With hybrid DFT (HSE06), we obtain for BiLi$_2$O$_6$Ta (space group R3) ([0001]–[11-20] shear strain: +3%) a calculated smallest direct gap of 3.139 eV and a median energy of the optical transitions of 7.535 eV.
With rVV10, we obtain for NbPt3S3Se5 (space group P3m1) a bulk modulus of 47 GPa.